Simulation summary

[DFT-r2SCAN] CuV2O5 (Pmmn): atomic volume = 13.5 Å3/atom
[DFT-r2SCAN] LiScZr₁₅O₃₁(100) slab (P1): surface energy σ = 1.09 J m-2
[r2SCAN+rVV10] magnesium tin nitride (Fd3̄m): shear modulus μ = 135 GPa, Young's modulus of elasticity = 325 GPa
[DFT-r2SCAN] ScAl₇O₁₂(21̄1̄3) slab (R3̄): surface energy σ = 1.88 J m-2
[r2SCAN+rVV10] Cs₂Rb₂PdTe₂Cl₂(201) slab (Pbam): surface energy σ = 0.37 J m-2
[r2SCAN+U] V3TcO6 (R3): calculated E_g (direct) = 0.73 eV
[DFT-r2SCAN] YPtAl₂ (Cmcm): net spin moment = 0.00 μB per atom
[DFT-r2SCAN] Ca₂DyNbO₆ (Pc): ion-clamped dielectric constant = 4.16, minimum optical phonon frequency at q = 0 = 57 cm⁻¹, ω_max(Γ) with LO–TO splitting = 740 cm⁻¹